Simulation summary

single Hf atom on freestanding monolayer 1H-WSe2 with one W and three adjacent Se atoms removed from the upper face, where it lands from above; r2SCAN+rVV10 (remark: this method missed its lab check); z coordinate relative to the sheet's mid-plane -0.10 Å
Ta single atom on a free-standing 1H-MoTe2 monolayer with a single O-for-Te substitution in the top Te layer, at the transition state for passing through; r2SCAN+rVV10 (remark: the top is a crossing of two electronic states; the path crosses beside the opening); z coordinate relative to the sheet's mid-plane -2.94 Å; net Bader charge of Ta 0.83 e; shortest Ta-Te distance 2.59 Å; shortest Ta-Mo distance 2.90 Å; energy cost of deforming the sheet 1.09 eV
single C atom on a freestanding 1H-MoS2 monolayer with one S vacancy in the top surface, where it lands from below; r2SCAN+rVV10 (remark: bonds of the sheet break open); signed height above the sheet's mid-plane -1.44 Å; net Bader charge of carbon -0.53 e; local moment of C in the PAW sphere 0.00 μB; d_min(guest C–sheet S) 1.78 Å; d_min(guest C–sheet Mo) 2.00 Å; largest sheet-atom displacement 0.68 Å
single Re atom on freestanding 1T-SnS2 monolayer with one S vacancy in the top S layer, where it lands from above; r2SCAN+rVV10 (remark: this method missed its lab check); z coordinate relative to the sheet's mid-plane 1.76 Å